Compound; Space group; experimental value; Method; S-wave velocity of the polycrystalline material [km/s]; Debye temperature (elastic) [K]
ReO3-type tungstic oxide; -; WO3 (phase not stated): Debye temperature 380 K (1 to 55 K, calorimetric, heat capacity); DFT (PBEsol); 4.329; 598.1
InNO3; No. 160; -; DFT (PBE); 1.128; 145.0
CsAlSiO4; No. 30; -; SevenNet-l3i5 (machine-learned potential); 2.926; 376.3
ordered HfSn0.5Si0.5O4; No. 44; -; MACE-MPA-0 (machine-learned potential); 3.713; 547.1
ordered AlAs0.5Sb0.5; No. 115; -; DFT-LDA; 2.976; 335.8
CsRbSCl6; No. 131; -; PET-MAD-S 1.6 (machine-learned potential); 1.638; 176.3
zinc-blende Sn0.5Ge0.5; -; -; PET-MAD-S 1.6 (machine-learned potential); 1.938; 210.0
Al3P2As; No. 119; -; DFT (PBE); 4.070; 481.7